Calculated properties

- a-SiO2 with an OH site density of 4.1 sites/nm², reaction [C4H12NSi]* + RuCpEt(CO)2 → [C4H12NSi]Ru(C5H5)Et(CO)* + CO (RuCpEt(CO)2 = dicarbonyl(cyclopentadienyl)(ethyl)ruthenium) at a full inhibitor layer of bis(dimethylamino)dimethylsilane (bound by SiMe2(NMe2)2 + H* → SiC4H12N* + C2H7N; 2.1 per nm²), less one molecule per cell,, cell footprint 1.45 nm², gas pressure set to 10 Pa: transition-state theory on HSE06-D3(BJ)//r2SCAN+rVV10 (remark: not checked against measurements; an unconfirmed saddle; one patch of a glass that a learned potential made; the reference layer relaxed to a lower form; the slab has a lower form; with estimated vibrations) log10 of the rate constant from the adsorbed state in s⁻¹ at 250 °C -12.2
- clean TiN (100) facet, reaction NiCp2 → Ni(C5H5)* + C5H5* (NiCp2 = bis(cyclopentadienyl)nickel) at a full inhibitor layer of butanethiol (bound by BuSH → C4H9S* + ½ H2; 5.6 per nm²), less one molecule per cell,, cell footprint 1.78 nm², gas pressure set to 10 Pa: transition-state theory on rev-vdW-DF2//r2SCAN+rVV10 (remark: not checked against measurements; from a constrained structure, not a true saddle; the inhibitors move aside, over an unknown barrier; the reference layer relaxed to a lower form; with estimated vibrations) log10 of the rate constant from the adsorbed state in s⁻¹ at 250 °C -28.9
- Cu2O(100) bearing 5.6 bridging OH per nm², as a model of copper's native oxide, with the product of MoOF4 reacting at O-H* to give O-MoOF3* and HF, reaction MoOF3* + H2 → MoHF3(OH)*, cell footprint 1.43 nm², gas pressure set to 10 Pa: transition-state theory on optB88-vdW//r2SCAN+rVV10 (remark: not checked against measurements; the precursor's own reaction is doubtful; with estimated vibrations) log10 of the rate constant from the adsorbed state in s⁻¹ at 250 °C -5.6
- a-HfO2 with an OH site density of 6.7 sites/nm², reaction [C3H3N2]H* + HfCl4 → [C3H3N2]HfCl3* + HCl at a full inhibitor layer of imidazole (bound by imidazole + OH* → C3H3N2* + H2O; 3.3 per nm²), cell footprint 1.19 nm², gas pressure set to 10 Pa: transition-state theory on optB88-vdW//r2SCAN+rVV10 (remark: not checked against measurements; an unconfirmed saddle; one patch of a glass that a learned potential made; with estimated vibrations) log10 of the rate constant from the adsorbed state in s⁻¹ at 250 °C -7.4
- OH/H-terminated Si(100)-(2×1) (one of each per dimer, all OH on the same side of the dimer row), reaction O-[C3H9Si]* + HfCl4 → O-HfCl3* + [C3H9Si]Cl at a full inhibitor layer of (dimethylamino)trimethylsilane (bound by SiMe3(NMe2) + H* → SiC3H9* + C2H7N; 3.4 per nm²), less one molecule per cell,, cell footprint 1.18 nm², gas pressure set to 10 Pa: transition-state theory on optB88-vdW//r2SCAN+rVV10 (remark: not checked against measurements; with estimated vibrations) log10 of the rate constant from the adsorbed state in s⁻¹ at 250 °C -7.1
- bare Ru(0001) surface, reaction [C6H6N]* + Si(OH)(OtBu)3 → OH* + [C6H6N]Si(OtBu)3* (Si(OH)(OtBu)3 = tris(tert-butoxy)(hydroxy)silane) at a full inhibitor layer of aniline (bound by aniline → C6H6N* + ½ H2; 1.9 per nm²), cell footprint 1.57 nm², gas pressure set to 10 Pa: transition-state theory on rev-vdW-DF2//r2SCAN+rVV10 (remark: not checked against measurements; an unconfirmed saddle; with estimated vibrations) log10 of the rate constant from the adsorbed state in s⁻¹ at 250 °C 1.4
- OH-terminated a-WO3 (4.1 OH/nm²) as a model for tungsten native oxide, reaction C5H13O3Si* + H2O → C5H14O3Si + OH* at a full inhibitor layer of trimethoxy(propyl)silane (bound by Si(nPr)(OMe)3 + H* → SiC5H13O2* + CH4O; 2.0 per nm²), cell footprint 1.46 nm², gas pressure set to 10 Pa: transition-state theory on rev-vdW-DF2//r2SCAN+rVV10 (remark: r2SCAN+rVV10 missed its lab check on layers' densities and losses; a higher saddle may lie on the way; one patch of a glass that a learned potential made; with estimated vibrations) log10 of the rate constant from the adsorbed state in s⁻¹ at 250 °C -1.9
- a-MoO3 surface (4.1 OH nm⁻²) representing the native oxide of molybdenum, reaction Hf(NMe2)4 → Hf(NMe2)3* + NMe2* (Hf(NMe2)4 = tetrakis(dimethylamido)hafnium) at a full inhibitor layer of 3-hexyne (bound by hexyne + H* → C6H11*; 2.7 per nm²), less one molecule per cell,, cell footprint 1.46 nm², gas pressure set to 10 Pa: transition-state theory on rev-vdW-DF2//r2SCAN+rVV10 (remark: not checked against measurements; a surface atom is drawn up, over an unknown barrier; from a constrained structure, not a true saddle; one patch of a glass that a learned potential made; with estimated vibrations) log10 of the rate constant from the adsorbed state in s⁻¹ at 250 °C 8.3
- Si0.5Ge0.5(100), with OH on each dimer's Si and H on its Ge, on alternate sides of the row, reaction Ge-H* + MoOCl4 → Ge-MoOCl3* + HCl, 1.22 nm² cell, gas at 10 Pa: transition-state theory on HSE06-D3(BJ)//r2SCAN+rVV10 (remark: r2SCAN+rVV10 missed its lab check on sticking probabilities; an electron probably moves on adsorption; one random arrangement of the alloy; with estimated vibrations) log10 of the rate constant from the adsorbed state in s⁻¹ at 250 °C 3.4
- bare W(110) surface, reaction [C6H5N]H* + Ta(NtBu)(NMe2)3 → [C6H5N]Ta(NtBu)(NMe2)2* + HNMe2 (Ta(NtBu)(NMe2)3 = (tert-butylimido)tris(dimethylamido)tantalum) at a full inhibitor layer of aniline (bound by aniline → C6H6N* + ½ H2; 2.7 per nm²), cell footprint 1.48 nm², gas pressure set to 10 Pa: transition-state theory on optB88-vdW//r2SCAN+rVV10 (remark: not checked against measurements; with estimated vibrations) log10 of the rate constant from the adsorbed state in s⁻¹ at 250 °C -2.7
- bare Co(0001) surface, reaction [C4H9S]* + CoCp2 → C5H5* + [C4H9S]Co(C5H5) (CoCp2 = bis(cyclopentadienyl)cobalt) at a full inhibitor layer of butanethiol (bound by BuSH → C4H9S* + ½ H2; 6.1 per nm²), less one molecule per cell,, cell footprint 1.47 nm², gas pressure set to 10 Pa: transition-state theory on rev-vdW-DF2//r2SCAN+rVV10 (remark: not checked against measurements; a structure isn't fully relaxed; an inhibitor lifts off the surface, over an unknown barrier; from a constrained structure, not a true saddle; its electronic state is in doubt; with estimated vibrations) log10 of the rate constant from the adsorbed state in s⁻¹ at 250 °C -14.7
- a-Al2O3 with an OH site density of 7.2 sites/nm², reaction [C5H7O2]* + Hf(NMe2)4 → NMe2* + [C5H7O2]Hf(NMe2)3* (Hf(NMe2)4 = tetrakis(dimethylamido)hafnium) at a full inhibitor layer of acetylacetone (enol) (bound by Hacac + OH* → C5H7O2* + H2O; 3.6 per nm²), cell footprint 1.11 nm², gas pressure set to 10 Pa: transition-state theory on HSE06-D3(BJ)//r2SCAN+rVV10 (remark: not checked against measurements; from a constrained structure, not a true saddle; one patch of a glass that a learned potential made; the slab has a lower form; the top may be a constrained point on the way into the layer; with estimated vibrations) log10 of the rate constant from the adsorbed state in s⁻¹ at 250 °C -10.9